Simulation summary

Task: estimate the PET-OMAD-S (machine-learned potential) result for Hf2TaIrO8 (space group Cmm2).
Answer: lowest zone-centre optic mode frequency (negative when imaginary) 58.20 1/cm

Q: What does PET-MAD-S 1.6 (machine-learned potential) give for Ag₂Ca₂SeTeF₂ (space group P4mm, no. 99) (same cell size and shape as Sr₂Ag₂SeTeF₂)?
A: The lowest zone-centre optic mode frequency (negative when imaginary) is 39.10 1/cm.

Q: What does HSEsol give for GaW₂P (space group P4mm, no. 99)?
A: The lowest zone-centre optic mode frequency (negative when imaginary) is 136.1 1/cm.

Q: What does PBEsol give for GaBeB (space group F-43m, no. 216)?
A: The lowest zone-centre optic mode frequency (negative when imaginary) is 396.0 1/cm.

Task: estimate the PBEsol result for Nb₂SrBaO₆ (space group Fm-3m, no. 225) (under 10 GPa).
Answer: lowest zone-centre optic mode frequency (negative when imaginary) 43.71 1/cm

Q: What does r²SCAN give for Zn₅S₂SeTe₂ (space group Cm, no. 8)?
A: The lowest zone-centre optic mode frequency (negative when imaginary) is 52.44 1/cm.

Q: What does HSE12s+SOC give for AuInSb₂ (space group Pmm2, no. 25) (remark: doubtful: the cells may differ in a second way, such as a distortion that only some of them made, so their differences needn't come from the stated change)?
A: The lowest zone-centre optic mode frequency (negative when imaginary) is 43.32 1/cm.

Task: estimate the PBEsol result for Ga₂In₄P₃As₃ (space group Pmm2, no. 25).
Answer: lowest zone-centre optic mode frequency (negative when imaginary) 40.92 1/cm, orientation-averaged phonon thermal conductivity at 300 K 14.95 W/m-K and lattice thermal conductivity (κ_xx + κ_yy + κ_zz)/3 at 300 K with one isotope per element 15.06 W/m-K

Task: estimate the PET-MAD-S 1.6 (machine-learned potential) result for ZrGeO₄ (space group I4₁/amd, no. 141).
Answer: lowest zone-centre optic mode frequency (negative when imaginary) 110.6 1/cm, orientation-averaged phonon thermal conductivity at 300 K 16.22 W/m-K, lattice thermal conductivity perpendicular to the c axis at 300 K 14.68 W/m-K, c-axis component of the lattice thermal conductivity tensor at 300 K 19.30 W/m-K and lattice thermal conductivity (κ_xx + κ_yy + κ_zz)/3 at 300 K with one isotope per element 16.55 W/m-K

Q: What does LDA give for L12 Pt₃Zn (space group Pm-3m, no. 221) (same cell size and shape as CoPt₃)?
A: The lowest zone-centre optic mode frequency (negative when imaginary) is 124.3 1/cm.

Task: estimate the r²SCAN result for Ni₃N (space group P-6m2, no. 187) (same cell size and shape as Mn₃N).
Answer: lowest zone-centre optic mode frequency (negative when imaginary) 122.7 1/cm

Task: estimate the SevenNet-l3i5 (machine-learned potential) result for Sr4MgCdP2As2 (space group Pm).
Answer: lowest zone-centre optic mode frequency (negative when imaginary) 55.96 1/cm

Q: What does PBEsol give for CuAl (space group P4/mmm)?
A: The lowest zone-centre optic mode frequency (negative when imaginary) is 236.0 1/cm.

Q: What does PBEsol give for TaGe (space group P3m1, no. 156)?
A: The lowest zone-centre optic mode frequency (negative when imaginary) is 38.76 1/cm.

Task: estimate the PBEsol result for RuIrLa₄Ca₄ (space group I4/mmm, no. 139) (+1% (001) biaxial strain).
Answer: lowest zone-centre optic mode frequency (negative when imaginary) -38.10 1/cm

Q: What does HSE06+D3(BJ) give for α-As₂Se₃?
A: The lowest zone-centre optic mode frequency (negative when imaginary) is 25.48 1/cm.